Simulation summary

1. Na2HCl in R-3m, biaxially strained by -1% in the (10-10) plane: PBEsol atomic volume 17.9 Å^3/atom
2. BaSrRu2O6 in Amm2: vdW-DF-cx atomic volume 12.6 Å^3/atom
3. Ca2TiSnO6 in P4mm: WC (remark: doubtful: it includes the strain energy of another functional's geometry) ΔHf -2.68 eV per atom
4. Co3Pd in R-3m, -1% biaxial strain in the (0001) plane: PBEsol atomic volume 11.5 Å^3/atom
5. TaS2, sheet: r2SCAN workfunction 6.07 eV
6. La2WO6 in I-42m: r2SCAN (remark: doubtful) directionally averaged hole effective mass (harmonic mean) 2.132 mₑ
7. ScGaN2 in P3m1: PBEsol crystallographic density Dx 4.643 g/cc, mean nearest-neighbour (NN) spacing 1.984 angstrom, lattice constant a 3.359 angstrom, c 5.223 angstrom, average Sc-site bond length (4 nearest neighbors) 2.057 angstrom
8. CdSnSi2O7 in C2, +1.5% biaxial strain in the (001) plane, other dimensions held: PBE mean nearest-neighbour (NN) spacing 1.744 angstrom, shortest Sn–neighbor distance in the first coordination shell 2.082 angstrom, longest Sn bond length in the first coordination shell 2.131 angstrom